InSrBa, (110) film, approx. thickness 14 Å, Ca instead of the outermost Ba by DFT-PBEsol → density of states within about 0.2 eV of the Fermi energy 1.411 states/eV per atom
Ga2HgSe3Te (space group P1), In_Hg, 1 of 5 replaced by DFT-HSE06 → calculated largest gap near EF 1.473 eV, calculated occupied-unoccupied gap 0.000 eV
FeCo2Si (space group Fm-3m), Li_Si, 1 of 8 replaced by DFT-PBEsol → density of states within about 0.4 eV of the Fermi energy 0.853 states/eV per atom, spin polarization near the Fermi level -54.41 %, net magnetic moment of the simulation cell (spin only) 42.15 μ_B, largest local magnetic moment (spin contribution) 2.760 μ_B
AlCo3Nb2 (space group P6_3/mmc) by DFT-PBEsol → lowest optical-branch frequency at the BZ center (negative for an imaginary mode) 48.87 cm^-1
LaRhSn3 (space group I4mm), neutral B interstitial, 25-atom cell by DFT-PBEsol → density of states within about 0.4 eV of the Fermi energy 0.423 states/eV per atom
AlGa3P2Sb2 (11-20) (space group R3m), 4.1 Å thick film by SevenNet-0 (machine-learned potential) → surface energy γ 0.35 J/m2
Sc4Pd2AgIn (space group R-3m), (10-10) surface, 6.8 Å film by DFT-r2SCAN → average nearest-neighbour interatomic distance 2.758 Å, slab thickness between the outermost nuclei 5.707 Å, minimum interatomic distance 2.518 Å
KPtO6I (space group P312), (11-20) surface, 5.2 Å film by DFT-HSE06 → EA 4.32 eV
Hf4RuCo (space group P4/mmm) by DFT-r2SCAN → density of states within about 0.4 eV of the Fermi energy 0.883 states/eV per atom, spin polarization near the Fermi level -3.37 %, largest local magnetic moment (spin contribution) 1.422 μ_B
KMnF3, (100) film, about 9 Å thick, with Cl for the outermost F by DFT-PBEsol → magnetic moment per atom 1.00 μB per atom
Hg6TeS5 (space group P1) by PET-OMAD-S+D3(BJ) (machine-learned potential) → shear modulus (VRH average) 17.39 GPa, aggregate Young's modulus Y (VRH) 45.15 GPa, highest Γ-point phonon frequency of the simulation cell 331.9 cm^-1, HgTe–HgS mixing energy (P3221 endmembers as reference) 18.09 meV/atom, isotropic Poisson ratio (VRH) 0.298, isotropic aggregate VP 2.575 km s⁻¹
Sc13WSi14 (space group C2) by DFT-PBEsol → density of states within about 0.4 eV of the Fermi energy 0.518 states/eV per atom
monoclinic aluminum niobate (space group C2/m), As_Al, 1 of 6 replaced by DFT-PBEsol → unit-cell edge length a 12.23 Å, cell parameter along the b axis 3.807 Å, lattice parameter c 6.497 Å, average distance from the dopant site to its 6 nearest neighbors 2.110 Å, volumetric strain based on volume per atom 2.527 %
CuPdPtCo (space group P4mm), Li_Cu, 1 of 8 replaced by PET-OMat-S (machine-learned potential) → substitution energy -0.75 eV
Mo3TaSe8 (space group P-6m2), Te_Se (site 4 of 4), 1 of 24 replaced by DFT (LDA) → density of states within about 0.4 eV of the Fermi energy 0.224 states/eV per atom
Sn4Ni2Pd (001) (space group C2/m), 5.1 Å thick film by r2SCAN+rVV10 → work function φ 4.48 eV